{"formula": "BeTl2GeTe4", "sg": "I-42m, tetragonal", "case": "substitutional In impurity at the Be site, site fraction 1/4", "xc": "DFT-HSE06", "computed largest energy gap near the Fermi level [eV]": 0.756, "computed energy of the lowest unoccupied state relative to the highest occupied state [eV]": 0.000}
{"formula": "Y3Sc3RhPbSi", "sg": "P-6, hexagonal", "xc": "optPBE-vdW", "E_mix (ref. Y3Sc3RhSi2 and Y3Sc3RhPb2, both P-62m) [meV atom⁻¹]": 4.627}
{"formula": "Cd2ZnSSe2", "sg": "P3m1, trigonal", "xc": "DD-PBE0", "computed largest energy gap near the Fermi level [eV]": 1.700, "computed energy of the lowest unoccupied state relative to the highest occupied state [eV]": 1.700}
{"formula": "In5GaP3As3", "sg": "Cm, monoclinic", "xc": "DFT-HSE06", "computed largest energy gap near the Fermi level [eV]": 0.913, "computed energy of the lowest unoccupied state relative to the highest occupied state [eV]": 0.913}
{"formula": "LaPdSi", "sg": "P63/mmc", "case": "Al substituting for Si, 1 in 8", "xc": "PET-OMAD-S (machine-learned potential)", "energy of substitution [eV]": 0.66}
{"formula": "ordered Sn0.375Ge0.625Se0.625Te0.375", "sg": "Cm, monoclinic", "xc": "DFT-HSE06", "computed largest energy gap near the Fermi level [eV]": 0.965, "computed energy of the lowest unoccupied state relative to the highest occupied state [eV]": 0.965}
{"formula": "BaCa4Se5", "sg": "C2/m", "xc": "DFT-HSE06", "E_f [eV atom⁻¹]": -2.19}
{"formula": "InTeS (100)", "sg": "Cmcm, orthorhombic", "case": "7.8 Å slab", "xc": "mBEEF", "remark": "doubtful", "electronic DOS in a window of about ±0.2 eV centered on the Fermi energy [states/eV per atom]": 0.329}
{"formula": "V3NiO8 (vanadium nickel oxide)", "sg": "C2, monoclinic", "case": "neutral H in an interstitial position, supercell size: 24 atoms", "xc": "DFT-PBEsol", "M_tot per cell [μB]": 1.033, "max. atomic spin moment ms [μB]": 1.074}
{"formula": "intermetallic Mg5La2Y (110)", "sg": "I4/mmm, tetragonal", "case": "12.9 Å slab", "xc": "DFT-r2SCAN", "vacuum work function [eV]": 3.29}
{"formula": "ordered Cd0.25Hg0.5Zn0.25S (100)", "sg": "I-42m, tetragonal", "case": "8.6 Å slab", "xc": "DFT-PBEsol", "electron affinity (EA) [eV]": 5.23}
{"formula": "Ba2LaRuO6 (barium lanthanum ruthenium oxide)", "sg": "Fm-3m, cubic", "xc": "DFT-r2SCAN", "remark": "not the ground state", "E_f [eV atom⁻¹]": -2.65}